{"compound": "HfSiO4", "space_group": "I4_1/amd", "system": "(F_{O} + P_{Si}) complex, charge -1, spin 1/2, about C1 symmetry, nucleus: Si with 4 O at 1.66 to 1.74 Å and 1 P at 2.45 Å, 2.45 Å from the atom with the most spin", "method": "DD-PBE0 on HSE06 geometries", "remark": "this charge is never the stable one; the isotropic part lacks core polarization", "isotropic hyperfine constant a(²⁹Si) [MHz]": -34.6, "anisotropic part b of the silicon-29 hyperfine interaction (where A∥ = a + 2b) [MHz]": -4.23}